When an O atom (bonded to 1 In and 2 Ga; 3.19 Å from the defect) at an O vacancy holding one H (charge -1; as H on metal; the missing O was bonded to 1 In and 2 Ga; nearest metals Ga at 1.4 Å, Ga at 1.6 Å, In at 2.4 Å, Ga at 2.8 Å and Ga at 3.4 Å) in In-Ga-O in the amorphous phase (In:Ga at. ratio 1:5) is calculated with r²SCAN (remark: not checked against measurements; a learned potential made the glass; metals trap two of the electrons, and in HSE06 such forms are almost never as stable as charge +1; without the cell's charged background, about 0.2 eV higher per unit of positive charge; with the core hole its sign may differ), the initial-state O 1s core-level binding energy shift relative to the O average in the defect-free film is 0.14 eV and the initial-state O 1s core-level shift (CLS) from the same atom's binding energy in the pristine structure is 0.17 eV.

We ran r²SCAN on an O atom (bonded to 2 In, 1 Ga and 1 Zn; 3.91 Å from the defect) at interstitial H (charge -1; as H on metal; nearest metals Zn at 1.7 Å, Zn at 1.7 Å, In at 3.2 Å, In at 3.2 Å and Zn at 3.5 Å) in a-InGaZnO (In:Ga:Zn = 2:1:2) (remark: not checked against measurements; a learned potential made the glass; usually not the lowest form at this charge; without the cell's charged background, about 0.2 eV higher per unit of positive charge; with the core hole its sign may differ) and found that its initial-state O 1s core-level binding energy shift relative to the O average in the defect-free film is 0.04 eV and its initial-state O 1s core-level shift (CLS) from the same atom's binding energy in the pristine structure is 0.02 eV.

We ran r²SCAN on an O atom (bonded to 3 In and 1 Ga; 3.15 Å from the defect) at an O vacancy (charge +2; the missing O was bonded to 2 In and 2 Ga; nearest metals In at 2.1 Å, Ga at 2.2 Å, In at 2.2 Å, Ga at 2.5 Å and Ga at 3.7 Å) in In-Ga-O in the amorphous phase (In:Ga at. ratio 2:1) (remark: not checked against measurements; a learned potential made the glass; without the cell's charged background, about 0.2 eV higher per unit of positive charge; with the core hole its sign may differ) and found that its initial-state O 1s core-level binding energy shift relative to the O average in the defect-free film is 0.33 eV and its initial-state O 1s core-level shift (CLS) from the same atom's binding energy in the pristine structure is 0.20 eV.

We ran r²SCAN on an O atom (bonded to 3 In and 1 Zn; 2.86 Å from the defect) at an O vacancy with one H 2.9 Å away (charge -1; as H on metal; the missing O was bonded to 2 In, 1 Ga and 1 Zn; the metals nearest to the vacant site are Ga at 1.6 Å, In at 1.9 Å, Zn at 2.3 Å, In at 2.3 Å and Zn at 3.0 Å) in a-InGaZnO (In:Ga:Zn = 2:1:1) (remark: not checked against measurements; a learned potential made the glass; it may ionize in a larger cell; metals trap two of the electrons, and in HSE06 such forms are almost never as stable as charge +1; without the cell's charged background, about 0.2 eV higher per unit of positive charge; with the core hole its sign may differ) and found that its initial-state O 1s core-level binding energy shift relative to the O average in the defect-free film is 0.03 eV and its initial-state O 1s core-level shift (CLS) from the same atom's binding energy in the pristine structure is -0.28 eV.

When an O atom (bonded to 1 In and 2 Ga; 2.80 Å from the defect) at an O vacancy holding two H (charge +2; as one H on metal and a hydroxyl; the missing O was bonded to 3 In and 1 Ga; nearest metals In at 2.1 Å, In at 2.2 Å, Ga at 2.4 Å, In at 2.4 Å and Ga at 3.7 Å) in a-InGaZnO (In:Ga:Zn = 3:2:1) is calculated with r²SCAN (remark: not checked against measurements; a learned potential made the glass; without the cell's charged background, about 0.2 eV higher per unit of positive charge; with the core hole its sign may differ), the initial-state O 1s core-level binding energy shift relative to the O average in the defect-free film is -0.87 eV and the initial-state O 1s core-level shift (CLS) from the same atom's binding energy in the pristine structure is -0.28 eV.

We ran r²SCAN on an O atom (bonded to 3 In and 1 Zn; 2.56 Å from the defect) at interstitial H (charge +1; as a hydroxyl; nearest metals Zn at 2.4 Å, Zn at 2.4 Å, In at 2.7 Å, In at 2.9 Å and Ga at 3.0 Å) in amorphous In-Ga-Zn oxide (In:Ga:Zn = 3:1:1) (remark: not checked against measurements; a learned potential made the glass; without the cell's charged background, about 0.2 eV higher per unit of positive charge; with the core hole its sign may differ) and found that its initial-state O 1s core-level binding energy shift relative to the O average in the defect-free film is -0.06 eV and its initial-state O 1s core-level shift (CLS) from the same atom's binding energy in the pristine structure is 0.00 eV.

We ran r²SCAN on an O atom (bonded to 1 In, 1 Ga and 1 Zn; 3.98 Å from the defect) at interstitial H (charge +1; as a hydroxyl; nearest metals Zn at 2.4 Å, In at 2.7 Å, In at 2.7 Å, Zn at 2.9 Å and Zn at 3.0 Å) in a-InGaZnO (In:Ga:Zn = 2:1:3) (remark: not checked against measurements; a learned potential made the glass; without the cell's charged background, about 0.2 eV higher per unit of positive charge; with the core hole its sign may differ) and found that its initial-state O 1s core-level binding energy shift relative to the O average in the defect-free film is 0.10 eV and its initial-state O 1s core-level shift (CLS) from the same atom's binding energy in the pristine structure is 0.04 eV.

We ran r²SCAN on an O atom (bonded to 2 In, 1 Ga and 1 Zn; 2.91 Å from the defect) at interstitial H (charge -1; as a hydroxyl; nearest metals In at 2.6 Å, In at 2.7 Å, In at 2.7 Å, In at 2.7 Å and In at 2.7 Å) in a-InGaZnO (In:Ga:Zn = 4:1:1) (remark: not checked against measurements; a learned potential made the glass; the structure isn't a minimum in HSE06; it may ionize in a larger cell; metals trap two of the electrons, and in HSE06 such forms are almost never as stable as charge +1; without the cell's charged background, about 0.2 eV higher per unit of positive charge; with the core hole its sign may differ) and found that its initial-state O 1s core-level binding energy shift relative to the O average in the defect-free film is 0.09 eV and its initial-state O 1s core-level shift (CLS) from the same atom's binding energy in the pristine structure is 0.17 eV.

When an O atom (neighbours In at 2.07 Å (which has 5 O), In at 2.13 Å (5 O), In at 2.13 Å (5 O), In at 2.22 Å (5 O)) in In-Zn-O in the amorphous phase (In:Zn at. ratio 5:1) (sample 7, generated by quenching, no defect introduced) is calculated with r²SCAN (remark: not checked against measurements; a learned potential made the glass), the initial-state O 1s core-level binding energy shift relative to the O average in the defect-free film is 0.28 eV.

We ran r²SCAN on an O atom (neighbours Zn at 1.89 Å (which has 3 O), Zn at 1.95 Å (4 O), Zn at 1.98 Å (4 O), Zn at 2.03 Å (4 O); 3.03 Å from the defect) at an O vacancy with one H 2.6 Å away (charge +1; as H on metal; the missing O was bonded to 1 In and 3 Zn; the metals nearest to the vacant site are Zn at 2.4 Å, Zn at 2.6 Å, Zn at 2.7 Å, In at 2.9 Å and Zn at 3.1 Å) in In-Zn-O in the amorphous phase (In:Zn at. ratio 1:5) (remark: not checked against measurements; a learned potential made the glass; includes a lasting rearrangement of the glass; without the cell's charged background, about 0.2 eV higher per unit of positive charge; with the core hole its sign may differ) and found that its initial-state O 1s core-level binding energy shift relative to the O average in the defect-free film is 0.45 eV and its initial-state O 1s core-level shift (CLS) from the same atom's binding energy in the pristine structure is 0.64 eV.

We ran r²SCAN on an O atom (bonded to 3 In and 1 Zn; 3.51 Å from the defect) (the higher in shift of 2 such) at an O vacancy holding one H (charge -1; as H on metal; the missing O was bonded to 3 In; nearest metals In at 1.8 Å, In at 2.1 Å, In at 2.7 Å, In at 3.5 Å and In at 3.6 Å) in In-Zn-O in the amorphous phase (In:Zn at. ratio 2:1) (remark: not checked against measurements; a learned potential made the glass; it may ionize in a larger cell; metals trap two of the electrons, and in HSE06 such forms are almost never as stable as charge +1; without the cell's charged background, about 0.2 eV higher per unit of positive charge; with the core hole its sign may differ) and found that its initial-state O 1s core-level binding energy shift relative to the O average in the defect-free film is -0.21 eV and its initial-state O 1s core-level shift (CLS) from the same atom's binding energy in the pristine structure is -0.28 eV.

We ran r²SCAN on an O atom (bonded to 1 In and 2 Ga; to 1 In, 2 Ga and 1 Zn without the defect; 2.52 Å from the defect) at interstitial H (charge +1; as a hydroxyl; nearest metals In at 2.7 Å, In at 2.8 Å, In at 3.0 Å, Ga at 3.2 Å and Ga at 3.3 Å) in low-density a-InGaZnO4 (ρ = 5.53 g/cm³) (remark: not checked against measurements; a learned potential made the glass; includes a lasting rearrangement of the glass; without the cell's charged background, about 0.2 eV higher per unit of positive charge; with the core hole its sign may differ) and found that its initial-state O 1s core-level binding energy shift relative to the O average in the defect-free film is 0.37 eV and its initial-state O 1s core-level shift (CLS) from the same atom's binding energy in the pristine structure is 0.79 eV.

When an O atom (bonded to 4 In; 3.47 Å from the defect) at an O vacancy with one H 2.5 Å away (charge -1; as H on metal; the missing O was bonded to 3 In and 1 Zn; the metals nearest to the vacant site are In at 1.6 Å, In at 1.8 Å, Zn at 2.7 Å, In at 2.7 Å and In at 3.3 Å) in amorphous In-Ga-Zn oxide (In:Ga:Zn = 5:1:3) is calculated with r²SCAN (remark: not checked against measurements; a learned potential made the glass; metals trap two of the electrons, and in HSE06 such forms are almost never as stable as charge +1; without the cell's charged background, about 0.2 eV higher per unit of positive charge; with the core hole its sign may differ), the initial-state O 1s core-level binding energy shift relative to the O average in the defect-free film is -0.58 eV and the initial-state O 1s core-level shift (CLS) from the same atom's binding energy in the pristine structure is 0.03 eV.

We ran r²SCAN on an O atom (bonded to 1 In and 2 Ga; 2.42 Å from the defect) at interstitial H (charge -1; as H on metal; nearest metals Ga at 1.6 Å, Zn at 1.8 Å, Ga at 2.8 Å, Ga at 2.9 Å and Ga at 3.0 Å) in amorphous In-Ga-Zn oxide (In:Ga:Zn = 1:4:1) (remark: not checked against measurements; a learned potential made the glass; usually not the lowest form at this charge; without the cell's charged background, about 0.2 eV higher per unit of positive charge; with the core hole its sign may differ) and found that its initial-state O 1s core-level binding energy shift relative to the O average in the defect-free film is -0.92 eV and its initial-state O 1s core-level shift (CLS) from the same atom's binding energy in the pristine structure is -0.51 eV.

We ran r²SCAN on an O atom (bonded to 1 In and 2 Ga; 2.57 Å from the defect) at an O vacancy (charge +2; the missing O was bonded to 2 In, 1 Ga and 1 Zn; nearest metals Zn at 2.2 Å, In at 2.3 Å, In at 2.3 Å, Ga at 2.9 Å and Ga at 3.2 Å) in amorphous In-Ga-Zn oxide (In:Ga:Zn = 1:3:2) (remark: not checked against measurements; a learned potential made the glass; without the cell's charged background, about 0.2 eV higher per unit of positive charge; with the core hole its sign may differ) and found that its initial-state O 1s core-level binding energy shift relative to the O average in the defect-free film is 0.77 eV and its initial-state O 1s core-level shift (CLS) from the same atom's binding energy in the pristine structure is 0.56 eV.

We ran r²SCAN on an O atom (bonded to 2 Ga and 1 Zn; to 2 Ga and 2 Zn without the defect; 3.12 Å from the defect) at an O vacancy holding one H (charge -1; as H on metal; the missing O was bonded to 1 In, 1 Ga and 2 Zn; nearest metals Ga at 1.7 Å, Zn at 1.9 Å, Zn at 1.9 Å, In at 2.6 Å and Ga at 3.2 Å) in a-InGaZnO (In:Ga:Zn = 4:2:3) (remark: not checked against measurements; a learned potential made the glass; metals trap two of the electrons, and in HSE06 such forms are almost never as stable as charge +1; without the cell's charged background, about 0.2 eV higher per unit of positive charge; with the core hole its sign may differ) and found that its initial-state O 1s core-level binding energy shift relative to the O average in the defect-free film is 0.64 eV and its initial-state O 1s core-level shift (CLS) from the same atom's binding energy in the pristine structure is -0.15 eV.